{"formula": "NiRb2Te2", "sg": "#71", "case": "+1.5% shear strain between [100] and [010]", "xc": "PET-MAD-S 1.6 (machine-learned potential)", "remark": "without LO-TO splitting", "highest optical phonon frequency at Γ [cm⁻¹]": 242}
{"formula": "beta′-RuTa", "xc": "DFT (PBEsol)", "Debye temperature ΘD from the average sound velocity [K]": 305.8}
{"formula": "Pd2LaGe3", "sg": "#191", "xc": "DFT (PBEsol)", "crystal density [g cm⁻³]": 8.515, "average distance from each atom to its closest neighbor [angstrom]": 2.733, "a [angstrom]": 5.515, "lattice parameter c [angstrom]": 4.218, "average nearest-neighbor distance at the 8-coordinate Ge site [angstrom]": 2.700}
{"formula": "silver bismuth selenide (AgBiSe2)", "sg": "#123", "xc": "r²SCAN+rVV10", "remark": "doubtful: it includes the strain energy of another functional's geometry", "formation energy per atom [eV atom⁻¹]": -0.23, "measured": "AgBiSe2 (P-3m1): formation enthalpy -0.244 eV/atom (298 K, EMF)"}
{"formula": "tricopper silicide (Cu3Si)", "sg": "#225", "xc": "DFT (PBEsol)", "formation energy per atom [eV atom⁻¹]": -0.06, "measured": "Cu3Si (phase not stated): formation enthalpy -13.6 kJ/mol, or -0.0352 eV/atom"}
{"formula": "CuPb2TeO6", "sg": "#87", "case": "+1% biaxial strain in the (001) plane", "xc": "DFT (PBEsol)", "V/N [Å³ per atom]": 12.9}
{"formula": "In7PAs6", "sg": "#146", "case": "+3% biaxial strain in the (11-20) plane, other dimensions held", "xc": "GFN1-xTB (tight binding)", "E(ε) − E(0) [meV/atom]": 17.29, "direction-averaged in-plane stress σip (positive for tension) [GPa]": 3.144}
{"formula": "TaTiPb2O6", "sg": "#123", "xc": "MACE-MPA-0 (machine-learned potential)", "compression modulus [GPa]": 158}